DFT results

formula, space group, case, functional, remark, defect concentration for a 10% reduction in lattice thermal conductivity at 300 K [cm⁻³], defect concentration for a 50% reduction in lattice thermal conductivity at 300 K [cm⁻³]
4H-silicon carbide, P6_3mc, "point defect Au_{C}, 4H, hexagonal carbon site, +1 charge state, electron-phonon scattering neglected, isotropic average", r²SCAN + T-matrix and Boltzmann transport, this method missed its lab check on dopants that give free carriers; the defect's scattering is probably a little low, 1.1e+18, 1.5e+19